Task: estimate the DFT (r2SCAN) result for Si-vacancy-assisted migration of Si-site Ge in beta-SiC (path: the lowest for long-range travel, charge 0) (remark: a rival form or path lies close; not checked against measurements).
Answer: diffusion barrier at -1.5% volume change under isotropic (hydrostatic) strain 4.921 eV, diffusion barrier at +1.5% volume change under isotropic (hydrostatic) strain 4.464 eV, minimum hopping barrier among orientations at ε$_{biaxial}$ = -2% in the (001) plane 4.696 eV, minimum hopping barrier among orientations at ε$_{biaxial}$ = +2% in the (001) plane 4.060 eV, lowest migration barrier over all orientations with uniaxial stress along [110] giving -1% strain 4.782 eV and lowest migration barrier over all orientations with uniaxial stress along [110] giving +1% strain 4.598 eV